Simulation summary

With LDA, we obtain for Ca-substituted perovskite SrHfO3 (4 Ca on Sr sites per 8 formula units) (single quasi-random supercell, zero stress) (remark: not checked against measurements; the perovskite cell's tilts and polarity may come from its cation order) an E − 0.5 E(perovskite SrHfO3) − 0.5 E(perovskite CaHfO3) of 55.5 meV per formula unit.